DFT results

At the r²SCAN level, Ti3GaN (space group P4/mbm) shows a d ln M/d ln V of 5.70 and a bulk modulus of 173 GPa.
According to r²SCAN+rVV10, As2CdEu2 (space group #36) has a d ln M/d ln V of -0.01 and a bulk modulus of 43.7 GPa.
According to r²SCAN, Fe5Mn3 (space group #65) has a d ln M/d ln V of 0.88 and a bulk modulus of 117 GPa.
According to r²SCAN, Fe2PtTa (space group #119) has a d ln M/d ln V of 1.07 and a bulk modulus of 211 GPa.
According to r²SCAN, La2FeAuC (space group P4/mmm) has a d ln M/d ln V of 0.97 and a bulk modulus of 86.1 GPa.
According to r²SCAN, FeNiRhZn (space group #216) has a d ln M/d ln V of 0.81 and a bulk modulus of 186 GPa.
At the r²SCAN level, B3CrTa (space group #63) shows a d ln M/d ln V of 4.02 and a bulk modulus of 260 GPa.
At the r²SCAN level, MnPt2Ti (space group #123) shows a d ln M/d ln V of 0.93 and a bulk modulus of 194 GPa.
According to r²SCAN, MgPt9V2 (space group #123) has a d ln M/d ln V of 1.59 and a bulk modulus of 238 GPa.
At the r²SCAN level, Cr3FeP4 (space group Pm) shows a d ln M/d ln V of 1.52 and a bulk modulus of 111 GPa.
According to r²SCAN, HfMn2Si2 (space group #139) has a d ln M/d ln V of 1.39 and a bulk modulus of 163 GPa.
According to r²SCAN, As3Cr2 (space group #12) has a d ln M/d ln V of 0.95 and a bulk modulus of 84.3 GPa.
At the r²SCAN level, BaFeNiP2 (space group I-4m2) shows a d ln M/d ln V of 1.05 and a bulk modulus of 75.5 GPa.
According to r²SCAN, Co3GeMn2 (space group #164) has a d ln M/d ln V of 0.31 and a bulk modulus of 208 GPa.
At the r²SCAN level, CoS (space group P63/m) shows a d ln M/d ln V of 3.41 and a bulk modulus of 26.8 GPa.
According to r²SCAN, Co3Fe2 (space group #166) has a d ln M/d ln V of 0.40 and a bulk modulus of 199 GPa.
According to r²SCAN, V4Rh5Pt4 (space group I4/m) has a d ln M/d ln V of 5.31 and a bulk modulus of 252 GPa.
According to r²SCAN+U, AlNi2O4 (space group #227) has a d ln M/d ln V of 0.56 and a bulk modulus of 208 GPa.
According to r²SCAN, CrMnZr (space group #74) has a d ln M/d ln V of 1.52 and a bulk modulus of 84.9 GPa.
According to r²SCAN+U, MnGaRhO6 (space group P42nm) has a d ln M/d ln V of 0.76 and a bulk modulus of 228 GPa.
At the r²SCAN level, Al4FeIrY2 (space group #38) shows a d ln M/d ln V of 0.69 and a bulk modulus of 91.9 GPa.
At the r²SCAN level, CoGe4Ir3La2 (space group #115) shows a d ln M/d ln V of 1.99 and a bulk modulus of 146 GPa.
According to r²SCAN, CoHfZr (space group #46) has a d ln M/d ln V of 5.27 and a bulk modulus of 119 GPa.
At the r²SCAN level, Ca4LaMg5 (space group #123) shows a d ln M/d ln V of 1.25 and a bulk modulus of 27.5 GPa.